DFT results

ordered Zr₀.₅Ti₀.₅Si (Pmn2₁) was studied in MACE-MPA-0 (machine-learned potential), where its bulk modulus equals 147 GPa.
Al₅InAs₃P₃ (P1) was studied in GFN1-xTB (tight binding), where its bulk modulus equals 64 GPa.
ordered AlW₀.₅Mo₁.₅ (P2/m) was studied in EAM (force field), where its bulk modulus equals 162 GPa.
Within PET-OMAD-S (machine-learned potential), Hf6ZrInN8 (Fm-3m) is found to have a bulk modulus of 257 GPa.
Within DFT (PBEsol), Sr3AsBr3 (Pm-3m) is found to have a bulk modulus of 33 GPa.
Li₂TaNbO₆ (R3̄) was studied in MACE-MPA-0 (machine-learned potential), where its bulk modulus equals 141 GPa.
ordered Si₀.₅Sn₀.₅ (Pmma) was studied in GFN1-xTB (tight binding), where its bulk modulus equals 70 GPa.
TiSnSe₄ (Imma) was studied in DFT (PBE), where its bulk modulus equals 32 GPa.
ZnCdO2 (P4/mmm) was studied in DFT-LDA, where its bulk modulus equals 183 GPa.
Within PET-OMat-S (machine-learned potential), Ti₆CN₅ (C2/m) is found to have a bulk modulus of 269 GPa.
Within MACE-MPA-0 (machine-learned potential), LuYO₃ (Cm) is found to have a bulk modulus of 125 GPa.
Ni₈TiGeSi₆ (R3) was studied in SevenNet-0 (machine-learned potential), where its bulk modulus equals 172 GPa.